| Compound | System | Method | Remark | Result |
|---|---|---|---|---|
| gaseous HfH(NMe2)⁻ | doublet, anion of: (dimethylamido)hydridohafnium | ωB97X-D3(BJ) | - | zero point energy (ZPE) 2.300 eV |
| gaseous Ga(OMe)3⁻ | doublet, anion of: trimethoxogallium | ωB97X-D3(BJ) | - | zero point energy (ZPE) 3.340 eV |
| gaseous In(OH)2⁻ | singlet, anion of: dihydroxoindium | ωB97X-D3(BJ) | - | zero point energy (ZPE) 0.670 eV; minimum harmonic frequency ω_min 154 cm^-1; highest vibrational frequency in the harmonic approximation 3878 cm^-1 |
| gaseous GeOF⁺ | singlet, cation of: fluorooxogermanium | ωB97X-D3(BJ) | - | zero point energy (ZPE) 0.141 eV |
| gaseous SnH3(OH) | name: trihydrido(hydroxo)tin | ωB97X-D3(BJ) | - | zero point energy (ZPE) 0.914 eV; minimum harmonic frequency ω_min 154 cm^-1; highest vibrational frequency in the harmonic approximation 3911 cm^-1 |
| gaseous Re(OMe)⁺ | sextet, cation of: methoxorhenium | ωB97X-D3(BJ) | - | zero point energy (ZPE) 1.127 eV; minimum harmonic frequency ω_min 59 cm^-1; highest vibrational frequency in the harmonic approximation 3193 cm^-1 |
| gaseous In(C5Me5)Me⁻ | singlet, rearranged, anion of: methyl(pentamethylcyclopentadienyl)indium | ωB97X-D3(BJ) | a structure keeps a stray imaginary mode | zero point energy (ZPE) 6.903 eV |
| gaseous VF5 | name: vanadium pentafluoride | ωB97X-D3(BJ) | - | zero point energy (ZPE) 0.351 eV; minimum harmonic frequency ω_min 103 cm^-1; highest vibrational frequency in the harmonic approximation 834 cm^-1 |
| gaseous TiCp2Cl2 | name: dichlorobis(cyclopentadienyl)titanium | ωB97X-D3(BJ) | - | zero point energy (ZPE) 4.785 eV |
| gaseous Bi(NMe2)3⁺ | doublet, cation of: tris(dimethylamido)bismuth | ωB97X-D3(BJ) | - | zero point energy (ZPE) 6.677 eV |
| gaseous PtMe3(OH)⁺ | doublet, rearranged, cation of: hydroxotrimethylplatinum | ωB97X-D3(BJ) | - | zero point energy (ZPE) 3.451 eV |
| gaseous VO2F⁺ | doublet, cation of: fluorodioxovanadium | ωB97X-D3(BJ) | - | zero point energy (ZPE) 0.206 eV |